Calculated properties

## KCuMn2O6 (space group C2/m), gap: HSE06, wavelength: 589, thickness: 500
r2SCAN+U with independent particles and HSE06's gap, at long wavelengths results
static refractive index in the independent-particle approximation: 2.20
static birefringence Δn (IPA): 0.399

## Cs2Al9Te4Br21 (space group Cm)
a learned potential, on a structure that the potential relaxed and DFT didn't results
V_MLIP (MLIP-relaxed geometry, not DFT-relaxed): 36.29 A^3/atom
MLFF formation energy E_form of the MLFF-optimised structure without DFT re-optimisation: -1.252 eV/atom
energy relative to competing phases from a machine-learning potential, on a geometry optimized with the potential but not with DFT: 50 meV atom⁻¹

## matlockite-type barium hydride chloride
r2SCAN meta-GGA results
density: 4.12 g/cm3
energy relative to the most stable decomposition products: -42 meV atom⁻¹
cohesion energy: 3.75 eV/atom
measured: density 4.08 g/cm³ (PbClF type, 298 K)

## thallium bismuth selenide (space group R-3m)
r2SCAN+rVV10 results
atomic volume: 30 A^3/atom

## NaHg2O2Br (space group C2/c)
r2SCAN+rVV10 results
shear modulus: 11 GPa
Young modulus: 31 GPa

## Ni2MnO4 (space group Imma)
r2SCAN meta-GGA results
atomic volume: 10 A^3/atom

## Nb5Ir3 (space group P6_3/mcm)
DFT (PBE) results
net spin moment: 0.0 μ_B/atom

## Ba3Ti2O7 (space group Fmm2)
r2SCAN meta-GGA results
formation energy per atom: -3.3 eV/atom

## Sr2AgCd (space group Fm-3m)
r2SCAN meta-GGA results
atomic volume: 31 A^3/atom

## LiH (space group Fm-3m)
DFT (PBEsol) results
density: 0.84 g/cm3
measured: density 0.78 g/cm³ (288 to 293 K)

## (NH4)2(Br2)Br2 (space group I4/mmm)
G0W0 from r2SCAN results
calculated minimum direct gap minus fundamental gap from G0W0, excluding exciton binding: 0.00 eV

## RbZnP3O9 (space group R32)
r2SCAN meta-GGA results
calculated E_gap: 5.7 eV